{"compound": "RhIr3Si4", "space_group": "#6", "method": "r2SCAN meta-GGA", "DOS(EF) (with SOC) [per eV per atom]": 0.21, "E_coh with spin-orbit coupling [eV per atom]": 6.12}
{"compound": "Y2HfN3", "space_group": "I4/mmm", "method": "r2SCAN meta-GGA", "DOS(EF) (with SOC) [per eV per atom]": 0.18, "E_coh with spin-orbit coupling [eV per atom]": 6.68}
{"compound": "Co2SbTe", "space_group": "P-6m2", "method": "r2SCAN meta-GGA", "DOS(EF) (with SOC) [per eV per atom]": 0.52}
{"compound": "La3Pt4In4", "space_group": "Immm", "method": "r2SCAN meta-GGA", "DOS(EF) (with SOC) [per eV per atom]": 0.49}
{"compound": "Pd6Sn2Ge", "space_group": "#189", "method": "r2SCAN meta-GGA", "DOS(EF) (with SOC) [per eV per atom]": 0.20}
{"compound": "NaTa2Te4", "space_group": "#12", "method": "r2SCAN+rVV10", "DOS(EF) (with SOC) [per eV per atom]": 0.36}
{"compound": "NiCu4Au", "space_group": "#12", "method": "r2SCAN meta-GGA", "DOS(EF) (with SOC) [per eV per atom]": 0.39}
{"compound": "Cr4RhIr7", "space_group": "#2", "method": "r2SCAN meta-GGA", "DOS(EF) (with SOC) [per eV per atom]": 0.79, "E_coh with spin-orbit coupling [eV per atom]": 5.49}
{"compound": "La3RuI3", "space_group": "P21/m", "method": "r2SCAN+rVV10", "DOS(EF) (with SOC) [per eV per atom]": 0.15}
{"compound": "MgTiNi2Sn2", "space_group": "#160", "method": "r2SCAN meta-GGA", "DOS(EF) (with SOC) [per eV per atom]": 0.68}
{"compound": "MnPdAu2", "space_group": "P4/mmm", "method": "r2SCAN meta-GGA", "DOS(EF) (with SOC) [per eV per atom]": 0.28}
{"compound": "Ag6TeF12", "space_group": "#148", "method": "r2SCAN meta-GGA", "DOS(EF) (with SOC) [per eV per atom]": 0.39}
{"compound": "Y6GeTe5", "space_group": "C2/m", "method": "r2SCAN+rVV10", "DOS(EF) (with SOC) [per eV per atom]": 0.45}
{"compound": "Sc4Ir2Ag", "space_group": "R-3m", "method": "r2SCAN meta-GGA", "DOS(EF) (with SOC) [per eV per atom]": 0.55}
{"compound": "AuTeO4", "space_group": "#14", "method": "r2SCAN meta-GGA", "DOS(EF) (with SOC) [per eV per atom]": 0.07}
{"compound": "Nb3VW4", "space_group": "#123", "method": "r2SCAN meta-GGA", "DOS(EF) (with SOC) [per eV per atom]": 0.65, "E_coh with spin-orbit coupling [eV per atom]": 6.77}
{"compound": "Co4Au2Si7", "space_group": "C2/m", "method": "r2SCAN meta-GGA", "DOS(EF) (with SOC) [per eV per atom]": 0.45}
{"compound": "Ti3Te3S", "space_group": "P21/m", "method": "r2SCAN meta-GGA", "DOS(EF) (with SOC) [per eV per atom]": 0.44}
{"compound": "Gd2Au", "space_group": "#62", "method": "r2SCAN meta-GGA", "DOS(EF) (with SOC) [per eV per atom]": 0.74}
{"compound": "Ca2Ni2Sn", "space_group": "#15", "method": "r2SCAN meta-GGA", "DOS(EF) (with SOC) [per eV per atom]": 0.73}
{"compound": "Ba2Pt4SnBi3", "space_group": "#115", "method": "r2SCAN+rVV10", "DOS(EF) (with SOC) [per eV per atom]": 0.57}
{"compound": "Ag5AuSe3", "space_group": "P-1", "method": "r2SCAN meta-GGA", "DOS(EF) (with SOC) [per eV per atom]": 0.03}
{"compound": "Ca2Au2Ga", "space_group": "#71", "method": "r2SCAN meta-GGA", "DOS(EF) (with SOC) [per eV per atom]": 0.51}
{"compound": "U3Ru4Al12", "space_group": "#194", "method": "r2SCAN meta-GGA", "DOS(EF) (with SOC) [per eV per atom]": 0.51}